First-principles data

1. vacuum-separated ZrO₂ (110) slab containing 8 cation planes and constructed from the cubic structure (space group Fm-3m), with 3 H2O taken up on each face per 36 Å² cell: r2SCAN+rVV10 (remark: not checked against measurements; the film left that phase as it relaxed, and what it became depends on the search; some molecules are loosely bound and turn easily; sensitive to the arrangement of H) bond length averaged over cation layer 1 counting inward from the surface with the higher vacuum level E_vac 2.104 Å, bond length averaged over cation layer 2 counting inward from the surface with the higher vacuum level E_vac 2.126 Å, bond length averaged over cation layer 3 counting inward from the surface with the higher vacuum level E_vac 2.137 Å, bond length averaged over cation layer 4 counting inward from the surface with the higher vacuum level E_vac 2.136 Å, bond length averaged over cation layer 5 counting inward from the surface with the higher vacuum level E_vac 2.138 Å, bond length averaged over cation layer 6 counting inward from the surface with the higher vacuum level E_vac 2.140 Å
2. wurtzite GaN in P6₃mc, Ge-F pair (Ge_Ga–Fᵢ), charge +1, spin 1/2, about C1 symmetry, nucleus: Ga with 4 N at 1.95 to 1.97 Å, 2.65 Å from the atom with the most spin: HSE06 hybrid DFT (remark: this charge is never the stable one; the isotropic part lacks core polarization) ⁶⁹Ga principal hyperfine coupling constant (smallest in magnitude) -32.3 MHz, ⁶⁹Ga principal hyperfine coupling constant (second largest in magnitude) -34.4 MHz, largest-magnitude principal value of the ⁶⁹Ga hyperfine tensor -35.5 MHz
3. MnP-type NiSi with P substituted on Si sites at the (111) twin boundary, one solute atom per 1.14 nm²: RPBE (remark: not checked against measurements; the cut leaves faces that lie above the crystal's plain ones) solute-induced change in the work of separation per solute atom in the Rice-Wang model, lowest-energy site on either fracture surface (negative = embrittling) -0.41 eV
4. SiC in P6₃mc, cleavage along the (0001) plane, 6H polytype, cut between atomic planes 1.89 Å apart, with Si outermost on one side and C on the other: r2SCAN meta-GGA (remark: not checked against measurements) ideal cleavage strength (rigid separation) 57.5 GPa, separation δ at maximum traction 0.52 Å
5. F_O in amorphous In-Ga-Zn-O (In:Ga:Zn = 2:3:1), at an O site originally bonded to Ga at 1.87 Å, Ga at 1.93 Å, In at 2.18 Å, Fermi level at the conduction band minimum, against ½F2 and ½O2: HISS (remark: a learned potential made the glass; not checked against measurements; one site in one model) defect formation energy, q = -1 1.39 eV
6. Cu in Fm3̄m, substitutional-interstitial Co-O pair (Co on the Cu site), 108-site supercell, 4.04 Å apart, sharing 1 host neighbour, O beside 6 Cu: RPBE on rescaled r2SCAN geometries (remark: not checked against measurements) E_b (positive if bound) 0.019 eV
7. alpha-Al₂O₃, Zr-Zr pair (Zr_Al–Zr_Al), charge +1, spin 1/2, about D3 symmetry, nucleus: O with 4 Al at 1.81 to 1.98 Å, 4.49 Å from the atom with the most spin, mean of 6 alike: HSE06 hybrid DFT isotropic ¹⁷O hyperfine constant A_iso -0.86 MHz, A_dip(¹⁷O) (A∥ = A_iso + 2A_dip) -0.24 MHz, oxygen-17 quadrupole coupling constant (QCC) 2.56 MHz, EFG asymmetry parameter η 0.34, net spin within the atom's Voronoi cell 0.001 electrons, integrated p spin density inside the atomic PAW sphere 0.001 electrons
8. Pd atom occupying an Ta site in amorphous Ta₄N, mean over sites: RPBE on r2SCAN geometries (remark: not checked against measurements; a learned potential made the glass) formation energy of the substitutional atom, bulk Pd and Ta references 0.31 eV
9. Si–N bond-breaking reaction between HF₂⁻ and a cluster mimicking silicon nitride (Si(NH₂)₂(OH)-NHSiH₃) under aqueous conditions, 4 further explicit waters, etchant at 1 mol/L, associative path: r2SCAN-D4/SMD//B3LYP-D4 (remark: this method missed its lab check) ΔG_PC relative to isolated reactants (T = 25 °C) -32.5 kJ mol⁻¹
10. H₂ on CH₂CHCHCH₂-precovered Mo(110) (1.8 CH₂CHCHCH₂/nm²), 1.12 nm² cell: rev-vdW-DF2 (remark: the layer has a lower arrangement that the search missed) q_Bader(ads) -0.19 e, work function change upon adsorption, ΔΦ -0.06 eV, highest harmonic vibrational frequency of the adsorbate 2357 1/cm
11. gas-phase dissociative ionization e⁻ + VCl3(NMe2) → VCl3 + NMe2⁺ (rearranged) + 2 e⁻: B2GP-PLYP-D3(BJ)//ωB97X-D3(BJ) (remark: not checked against measurements; spin-contaminated) 0 K thermochemical limit for the reaction 8.01 eV
12. MgZn₃Se₄ in P4̄3m, B atom occupying a Se lattice site (B_Se), an ordered alloy: r2SCAN meta-GGA (remark: this charge state isn't settled) d_NN(B–Se) at q = +5 1.97 Å, B off-site displacement, q = +5 3.04 Å, d_NN(B–Se) at q = +3 2.00 Å, B off-site displacement, q = +3 2.45 Å, d_NN(B–Zn) at q = 0 2.09 Å, B off-site displacement, q = 0 0.31 Å
13. Si–Si bond cleavage in the silicon cluster model SiH₃-SiH₃ by OH⁻ in aqueous solution, 2 further explicit waters, etchant at 1 mol/L, associative path: LC-ωPBE-D3(BJ)/SMD//B3LYP-D4 (remark: this method missed its lab check) Gibbs free energy of the reactant complex relative to the separated reactants at 25 °C 29.5 kJ mol⁻¹, G_rel of the 1st TS (forming Si–O bond, 25 °C, zero at separated reactants) 42.1 kJ mol⁻¹, relative Gibbs energy of intermediate 1 (adduct, 25 °C, separated reactants = 0) 31.1 kJ mol⁻¹, relative free energy of the bond-cleaved second intermediate bearing a new group on its center (25 °C, sum of isolated reactants set to zero) 31.5 kJ mol⁻¹, TS3 free energy referenced to the free reactants (H transfer, 25 °C) 31.2 kJ mol⁻¹, ΔG_PC relative to isolated reactants (T = 25 °C) -72.1 kJ mol⁻¹
14. the aqueous cleavage of the Zr-O bond of ZrF3-OZr(OH)3 (a cluster model of ZrO2) by water, 3 further explicit waters, in pure water, hydrolysis: ωB97M-V/SMD//B3LYP-D4 (remark: this method missed its lab check; includes the metal's uptake of water; the metal may hold too few waters; forms with a further bridge, which can be much lower, were left out) Gibbs free energy of the reactant complex relative to the separated reactants at 25 °C -113.2 kJ mol⁻¹, Gibbs free energy of activation for Zr–O bond cleavage at 25 °C relative to the separated reactants -62.6 kJ mol⁻¹
15. amorphous oxide with a metal composition of In:Ga:Zn = 2:1:3, In atom (with a share of the trapped electrons; neighbours O at 2.18, 2.20, 2.27 and 2.34 Å; nearest metal Zn at 2.80 Å; 4.44 Å from the defect) at interstitial H (charge -1; as a hydroxyl; nearest metals Zn at 2.3 Å, Zn at 2.3 Å, Zn at 2.5 Å, Zn at 2.6 Å and Zn at 2.8 Å): HSE06 on r2SCAN geometries (remark: such values missed their lab check, which had only other elements; a learned potential made the glass; metals trap two of the electrons, and in HSE06 such forms are almost never as stable as charge +1; includes a lasting rearrangement of the glass) quadrupole coupling constant C_Q of ¹¹⁵In -219 MHz, EFG asymmetry parameter η 0.26
16. amorphous Ga-Zn mixed oxide with a molar Ga-to-Zn ratio of 1:5, O atom (bonded to 4 Zn; 3.61 Å from the defect) at interstitial H (charge -1; as a hydroxyl; nearest metals Zn at 2.4 Å, Zn at 2.6 Å, Zn at 2.7 Å, Zn at 2.7 Å and Zn at 2.7 Å): r2SCAN meta-GGA (remark: not checked against measurements; a learned potential made the glass; metals trap two of the electrons, and in HSE06 such forms are almost never as stable as charge +1; includes a lasting rearrangement of the glass; without the cell's charged background, about 0.2 eV higher per unit of positive charge; with the core hole its sign may differ) initial-state contribution to the O 1s binding energy shift from the average over O atoms in the defect-free film -0.11 eV, initial-state oxygen 1s core-electron binding energy minus that of the same atom without the defect -0.06 eV
17. hydroxylated α-cristobalite SiO₂(101) (single silanols, 4.9 OH/nm²), N atom (in a molecule with no bond to the surface; bonded to 2 H and C; accepting an H bond from O, donating an H bond to O) of intact adsorbed MeNH2, coverage 0.61 per nm²: HSE06 ΔSCF on r2SCAN+rVV10 geometries (remark: not checked against measurements) core-level N 1s binding-energy shift (relative to N bonded to 2 H and C in gaseous MeNH2) 0.48 eV
18. Al₃O₃N glass, reaction Al-N + NH3 → Al-NH2 + H-N of one molecule with one Al-N bond, at one 2.04 Å bond picked for a low transition state, with the attacked Al bonded to 1 O and 3 N, and the leaving N to 4 Al at angles of 107°, 110° and 112° to the bond: r2SCAN+rVV10 (remark: barely checked against measurements; a learned potential made the glass; other bonds change too; probably about 0.2 eV too low, to judge by coupled cluster on molecules; the search is unsure in glasses with a metal; includes the molecule's move from another atom, where it may react more easily; next to no barrier is left with zero-point energy) activation energy E_a from the lowest-energy pre-reaction state at the bond 0.05 eV
19. wurtzite ZnO, vanadium atom occupying a Zn lattice site, charge +1, spin 1, about C3v symmetry, nucleus: O with 4 Zn at 1.96 to 1.98 Å, 3.8 Å from the atom with the most spin, mean of 6 alike: DD-PBE0 on HSE06 geometries isotropic ¹⁷O hyperfine constant A_iso -0.21 MHz, A_dip(¹⁷O) (A∥ = A_iso + 2A_dip) -0.18 MHz, oxygen-17 quadrupole coupling constant (QCC) -0.13 MHz, net spin within the atom's Voronoi cell 0.000 electrons
20. CH₃ adsorbed on Al/Cu-terminated η2-CuAl(001) (axes b < c < a): RPBE//rev-vdW-DF2 (remark: the same calculation in rev-vdW-DF2 missed its lab check on binding energies) adsorption free energy in the harmonic approximation at 200 °C and 10 Pa -0.92 eV, adsorption free energy in the harmonic approximation at 300 °C and 10 Pa -0.69 eV, adsorption free energy in the harmonic approximation at 400 °C and 10 Pa -0.47 eV
21. LuAlSi in Cmcm: RPBE (remark: not checked against measurements) spin-summed Fermi surface area 16.3 Å⁻², average carrier speed at the Fermi level 7.27 ×10⁵ m/s, electronic density of states at the Fermi energy, N(E_F) 0.291 states/(eV atom)
22. amorphous In-Zn oxide (In:Zn = 1:1), O atom (bonded to 2 In and 2 Zn; 3.01 Å from the defect) at an O vacancy with one H 2.3 Å away (charge -1; as H on metal; the missing O was bonded to 1 In and 3 Zn; the metals nearest to the vacant site are In at 1.9 Å, Zn at 2.0 Å, Zn at 2.2 Å, Zn at 2.2 Å and In at 3.0 Å): HSE06 on r2SCAN geometries (remark: such values missed their lab check; a learned potential made the glass; it may ionize in a larger cell; metals trap two of the electrons, and in HSE06 such forms are almost never as stable as charge +1) ¹⁷O C_Q 2.04 MHz
23. ligand-exchange pathway from VCl₄ + SiH₂I₂ to VCl₃I + SiH₂ClI in the gas phase: r2SCAN-D4//ωB97X-D3(BJ) (remark: not checked against measurements) activation enthalpy ΔH‡ at 298 K for the doublet pathway from isolated reactants 87.7 kJ mol⁻¹
24. gaseous Mo(C2H4)(CO), name: carbonyl(ethylene)molybdenum: binary-encounter-Bethe (BEB) theory on Hartree-Fock orbitals with an ωB97M-V threshold (remark: not checked against measurements; a ground state's spin is unsure) total electron impact ionisation cross-section at 8 eV 0.309 Å², total electron impact ionisation cross-section at 10 eV 1.05 Å²